Computed values

SiGe (R-3m) (+0.5% uniaxial strain along [0001]) was studied in r2SCAN meta-GGA, where its harmonic mean of the directional hole effective masses equals 0.164 m_e.

Within PET-MAD-S 1.6 (machine-learned potential), ordered Si0.125Ge0.875 (Amm2) (-1% [010] uniaxial strain) (remark: without LO-TO splitting) is found to have an ω_max(Γ) of 380 1/cm.

zinc-blende GaAs (F-43m) (+0.8% [110] uniaxial strain) was studied in PBE+D3(BJ), where its min. optical phonon freq. at Γ (imag. as negative) equals 266.1 1/cm.

Within DFT (PBEsol), MnFeNi6 (P4/mmm) (-2.4% biaxial strain in the (001) plane) is found to have a length of lattice vector a of 3.415 Å, a c-axis length of 7.187 Å, a ρ_calc of 9.173 g/cc, an average nearest-neighbour interatomic distance of 2.415 Å, a shortest Mn–neighbor distance in the first coordination shell of 2.415 Å and a longest center-to-vertex distance in the Mn coordination polyhedron of 2.497 Å.

FeB2N3 (R32) (-2.4% isotropic strain within the (0001) plane) was studied in rev-vdW-DF2, where its volume per atom equals 8.7 Å³ per atom.

Within MACE-MPA-0 (machine-learned potential), ordered In0.5Al0.5N (P4/mmm) is found to have an elastic stiffness c44 of 157.0 GPa.

Within DFT (PBE), ZnHfO3 (R3c) (+2% isotropic strain within the (11-20) plane) (remark: doubtful) is found to have a strain energy of 7.425 meV/atom.

Cs2PtBr6 (Fm-3m) was studied in GLLB-SC, where its effective mass of electrons equals 0.83 m_e.